DFT results

Compound	Symmetry	Case	Functional	Result
Y<sub>2</sub>Cr<sub>2</sub>C<sub>3</sub> (yttrium chromium carbide)	C2/m	(010)-oriented surface, 6.7-Å-thick slab	r2SCAN meta-GGA	electronic DOS in a window of about ±0.2 eV centered on the Fermi energy 0.590 states/eV per atom
Pt<sub>3</sub>VS<sub>3</sub>Se<sub>5</sub>	Cm	-	rVV10	a-axis length 12.66 Å; unit cell dimension b 3.660 Å; cell length c 12.59 Å; β angle of the conventional unit cell 119.9 °